At the PBE0-D3(BJ) on r²SCAN+rVV10 geometries level, the reaction Ta-N + NH3 → Ta-NH2 + H-N of one molecule with one Ta-N bond in Ta3N5 (amorphous) (lowest identified by screening such bonds) (remark: barely checked against measurements; a learned potential made the glass; probably about 0.2 eV too low, to judge by coupled cluster on molecules; the search is unsure in glasses with a metal; the molecule may have easier ways to react; the attacked bond doesn't fully break) shows a reaction barrier measured from the free molecule and the empty glass of 0.17 eV. According to r²SCAN on r²SCAN+rVV10 geometries, the reaction B-N + HCl → B-Cl + H-N of one molecule with one B-N bond in amorphous sp²-bonded BN (at one 1.44 Å bond picked for a low transition state, with the attacked B bonded to 3 N, and the leaving N to 3 B at angles of 106° and 112° to the bond) (remark: barely checked against measurements; the glass is a bond-switching model; probably about 0.2 eV too low, to judge by coupled cluster on molecules; the highest of 2 saddles) has a reaction barrier measured from the free molecule and the empty glass of -0.20 eV.